r²SCAN+rVV10 run on Ba₆Ge₂I₃Cl (C2/m) finished: formation energy = -1.50 eV/atom
r²SCAN+U run on silver copper fluoride (Ag₃Cu₂F₇) (I4/mmm) finished: formation energy = -1.49 eV/atom
r²SCAN+U run on barium actinium manganese oxide (Ba₂Ac₂Mn₄O₁₁) (Cmmm) finished: formation energy = -2.81 eV/atom
r2SCAN run on Rh₄Pt₅ intermetallic (I4/mmm) finished: formation energy = -0.02 eV/atom
r2SCAN run on Ti3Pt4Sb4 (I-42m) finished: formation energy = -0.88 eV/atom
r2SCAN run on SrBeNpN3 (P21/m) finished: formation energy = -1.29 eV/atom
r2SCAN run on Ag₃Au₄Ga intermetallic (I4/mmm) finished: formation energy = -0.07 eV/atom
r2SCAN run on TaNiIrGa (I-4m2) finished: formation energy = -0.51 eV/atom
r²SCAN+rVV10 run on thallium cerium selenide (TlCeSe₂) (R-3m) finished: formation energy = -1.58 eV/atom
r²SCAN+rVV10 run on BaInBi2 (P4/mmm) finished: formation energy = -0.55 eV/atom
r²SCAN+rVV10 run on K2PbCl4 (Pbam) finished: formation energy = -1.94 eV/atom
r2SCAN run on molybdenum iron rhodium nitride (Mo₆Fe₃RhN₂) (P2₁) finished: formation energy = -0.19 eV/atom
r2SCAN run on lead palladium iridium oxide (PbPdIrO₆) (P-31c) finished: formation energy = -0.77 eV/atom
r2SCAN run on Mg₃Pt₂Sn intermetallic (Pmc2₁) finished: formation energy = -0.66 eV/atom
r2SCAN run on Ba₂Ag₁₅Sn₂ intermetallic (R-3m) finished: formation energy = -0.10 eV/atom
r2SCAN run on Gd₃B₂N₄ (Immm) finished: formation energy = -1.55 eV/atom
r2SCAN run on Eu₇Cl₂F₁₂ (P-6) finished: formation energy = -3.93 eV/atom
r2SCAN run on Mo₅Cr₃ intermetallic (Cmmm) finished: formation energy = 0.16 eV/atom
r2SCAN run on strontium calcium molybdenum oxide (SrCa₂MoO₆) (P2₁/c) finished: formation energy = -2.87 eV/atom
r2SCAN run on Mg4Ag5Ga2 (C2/m) finished: formation energy = -0.12 eV/atom
r2SCAN run on Zr6CoSi2 (P-62m) finished: formation energy = -0.55 eV/atom
r2SCAN run on TiV₆Mo₃ intermetallic (P2₁/m) finished: formation energy = -0.07 eV/atom
r2SCAN run on AgZn₆Ga intermetallic (Amm2) finished: formation energy = 0.04 eV/atom
r2SCAN run on La3PdSn3Ge2 (P-62m) finished: formation energy = -0.80 eV/atom